DFT results

Crystal & Space group & System & Method & Remark & Result & observed \\
\hline
Ni3Si & Pm-3m & +1% biaxial strain in the (110) plane & DFT-r2SCAN & - & volume per atom 10.5 Å3/atom & - \\
tetragonal FeAl$_{2}$V & I4/mmm & - & DFT-PBEsol & - & density of states N(E) averaged over approximately E$_{F}$ ± 0.4 eV 0.852 states/eV per atom; spin polarization ratio near the Fermi energy 6.47 %; maximum local spin moment 1.863 Bohr magnetons & - \\
rhombohedral GaCu$_{2}$Pt$_{2}$ & R$\bar{3}$m & - & DFT-r2SCAN & - & volume per atom 13.9 Å3/atom & - \\
triclinic C$_{4}$H$_{5}$BrClN$_{3}$ & P$\bar{1}$ & - & r2SCAN+D3(BJ) & doubtful & CBM effective mass 3.87 m₀ & - \\
rhombohedral Sc$_{2}$Se$_{2}$S & R3m & - & r2SCAN+rVV10 & without LO-TO splitting & highest Γ-point phonon frequency 335 cm⁻¹ & - \\
SiCoGe & Pnma & -1% uniaxial strain along [010] & N12 & - & volume per atom 13.3 Å3/atom & - \\
CrAu3 & P63/mmc & spins up-up-down-down & DFT-PBEsol & - & density of states N(E) averaged over approximately E$_{F}$ ± 0.4 eV 0.495 states/eV per atom; maximum local spin moment 3.570 Bohr magnetons; ΔE relative to the FM-initialised state -81.80 meV per Cr atom & - \\
hexagonal neptunium diboride & P6/mmm & - & DFT-r2SCAN & doubtful & bulk modulus B$_{0}$ 138 GPa & - \\
monoclinic MnCu$_{4}$Si$_{2}$S$_{7}$ & C2 & - & WC & doubtful: it includes the strain energy of another functional's geometry & ΔE$_{f}$ -0.52 eV/atom & - \\
Pd3InSn2Sb6 & R-3 & - & DFT-r2SCAN & - & density of states N(E) averaged over approximately E$_{F}$ ± 0.4 eV 0.505 states/eV per atom & - \\
monoclinic Bi$_{2}$OS$_{2}$ & P2$_{1}$/c & - & DFT-HSE06 & - & volume per atom 22.0 Å3/atom & - \\
trigonal SnAu$_{2}$In$_{2}$ & P3m1 & - & PET-MAD-S 1.6 (machine-learned potential) & without LO-TO splitting & highest Γ-point phonon frequency 131 cm⁻¹ & - \\
rhombohedral AuBa$_{2}$N & R3m & - & r2SCAN+D3(BJ) & doubtful: it includes the strain energy of another functional's geometry & E − E(R$\bar{3}$m) 2.25 meV atom⁻¹ & - \\
YCo2As2 & I4/mmm & - & DFT-PBEsol & - & density of states N(E) averaged over approximately E$_{F}$ ± 0.2 eV 0.475 states/eV per atom; spin polarization ratio near the Fermi energy -10.54 %; maximum local spin moment 0.700 Bohr magnetons; uniaxial magnetocrystalline anisotropy constant K$_{u}$ (positive for easy axis) 0.841 MJ/m³; element-resolved orbital moment for the most magnetic element 0.044 Bohr magnetons & - \\
Cd5HgS5Te & P3m1 & - & DFT-HSE06 & - & ΔE$_{f}$ -0.60 eV/atom & - \\
SiC & I-4 & - & DFT-r2SCAN & - & CBM effective mass 0.29 m₀ & SiC (α, P63mc): electron mass 0.6 m_e (averaged effective mass) \\
Ti4W5 & P-3m1 & - & PET-OMAD-S (machine-learned potential) & - & c$_{44}$ 28.02 GPa; ν (Hill average) 0.412; speed of sound (longitudinal, polycrystalline) 4.203 km s⁻¹; polycrystalline shear wave velocity 1.624 km s⁻¹; θ$_{D}$^el 219.5 K & - \\
alpha-boron & - & +0.8% strain applied along the [11$\bar{2}$0] axis & DFT-r2SCAN & - & hole conductivity effective mass (directional harmonic mean) 0.278 m₀; strain energy per atom 0.565 meV atom⁻¹; uniaxial stress (+ tensile, − compressive) 3.262 GPa & unstrained B (β-rhombohedral, R-3m): hole mass 1.8 m_e \\
Pb4Si7C & P3m1 & - & DFT-HSE06 & - & calculated E$_{g}$ 0.00 eV & - \\
PtPd2Sn & P4/mmm & - & DFT-HSE06 & - & density of states N(E) averaged over approximately E$_{F}$ ± 0.4 eV 0.221 states/eV per atom & - \\
HfTiAs & P-62m & - & TASK & - & density of states N(E) averaged over approximately E$_{F}$ ± 0.2 eV 0.910 states/eV per atom & - \\
Cr$_{2}$MoN$_{4}$V & P$\bar{6}$m2 & P-6m2 order with 9% unlike pairs & DFT-HSE06 & doubtful: it includes the strain energy of another functional's geometry & ΔE$_{f}$ -0.35 eV/atom & - \\
tetragonal GaRu$_{2}$Sc$_{3}$ & P4/mmm & +1% biaxial strain parallel to (001) & r2SCAN+D3(BJ)-ATM & - & volume per atom 17.1 Å3/atom & - \\
cubic Hf$_{7}$Te & Fm$\bar{3}$m & - & DFT-r2SCAN & - & density 13.16 g/cc & - \\